| Compound | Symmetry | System | Method | Remark | Result |
|---|---|---|---|---|---|
| Pt2Se10Sn2Ti | - | nanosheet | HSE12+SOC | - | electron affinity χ 5.16 eV |
| rhombohedral AgAu2Ca4Pd(11-20) surface | R-3m | 7.6-Å-thick slab | DFT-HSE06 | doubtful | mean density of states in a window of roughly ±0.2 eV centred on EF 0.381 states/eV per atom |
| hexagonal BaBiCu | P63/mmc | Sn at the Bi position (SnBi), 1 of 8 replaced | DFT-HSE06 | - | calculated electronic gap between occupied and empty levels 0.000 eV |
| monoclinic BeCl3Cs | C2/m | - | PET-OMat-S (machine-learned potential) | - | volume per atom 30.9 Å3/atom |
| orthorhombic NbO8Ti3 | Immm | - | PBEsol+DMFT | - | largest lasting magnetic moment of any d shell in the paramagnetic regime 0.061 μ_B; maximum short-time (τ = 0) d-shell moment 1.137 μ_B |
| hexagonal Hf4InN2Zn | P-6m2 | neutral Zn-on-In antisite (ZnIn), 32-site supercell, all Δμ = 0 relative to the elemental phases | DFT-r2SCAN | - | E_f 0.37 eV |
| YAuCuIn | F-43m | (110) surface, 4.8 Å film | DFT-PBEsol | - | mean density of states in a window of roughly ±0.2 eV centred on EF 0.555 states/eV per atom |
| trigonal CdPb2Se3(10-10) surface | P-3m1 | 10.9-Å-thick slab | mBEEF | - | electron affinity χ 4.11 eV |
| tetragonal HfIn3Pd4(100) surface | I4/mmm | 11.6-Å-thick slab | DFT (LDA) | - | mean density of states in a window of roughly ±0.2 eV centred on EF 0.428 states/eV per atom |
| monoclinic Mg3SSe2SnTe | Cm | - | OFR2 | - | calculated band gap Eg 0.70 eV |
| NiAgZn4 | C2/m | (100) surface, 8.6 Å film | DFT-r2SCAN | doubtful | mean density of states in a window of roughly ±0.2 eV centred on EF 0.338 states/eV per atom |
| monoclinic ordered Fe5Ga0.5Al2.5 | C2 | - | DFT-r2SCAN | doubtful: the cell's symmetry or starting geometry may have kept it from a lower structure | mean density of states in a window of roughly ±0.4 eV centred on EF 0.534 states/eV per atom; spin polarisation near the Fermi level -49.42 %; largest on-site spin moment 2.712 μ_B |